tetragonal Co2AlSi in P4/mmm was studied in PET-OMat-S (machine-learned potential), where its lowest Γ-point phonon frequency excluding acoustic modes (imaginary reported as negative) equals 153.7 cm⁻¹. Within rMS-RPBEl, Sb replacing Si (SbSi) (site 2 of 2) in trigonal Pd2Si in P31m (on 1 of 9 sublattice sites) is found to have an average DOS within approximately ±0.4 eV of the Fermi level of 0.182 states/eV per atom. monoclinic La2ScTiO6 (010) in P21/c (11.3 Å thick film) was studied in DFT (r2SCAN), where its net magnetization equals 0.10 Bohr magnetons per atom. Within hybrid DFT (HSE06), tetragonal Fr2MoOCl5 (100) in I4mm (7.3 Å thick film) is found to have an average nearest-neighbour interatomic distance of 2.493 Å, a film thickness (nucleus to nucleus) of 6.779 Å and a minimum nearest-neighbour distance of 1.661 Å. Within PET-OMat-S (machine-learned potential), As replacing Te (AsTe) (site 1 of 5) in monoclinic Mg2Cd2ZnTe5 in Cm (on 1 of 15 sublattice sites) is found to have a substitution energy E_sub of 1.37 eV. Within hybrid DFT (HSE06), a neutral Si vacancy defect (VSi) (next to 1 Si, 5 Ta and 3 Zr) in monoclinic Zr2Ta3Si4 in P21/c (36 atoms/cell) is found to have an average DOS within approximately ±0.4 eV of the Fermi level of 0.243 states/eV per atom. Within rev-vdW-DF2, W5GeSi9 in I4mm is found to have an average DOS within approximately ±0.4 eV of the Fermi level of 0.138 states/eV per atom. Within DFT (PBEsol), monoclinic Lu2Ge2O7 in C2/m is found to have a mean clamped-ion dielectric constant of 3.588 and a mean long-wavelength refractive index of 1.894.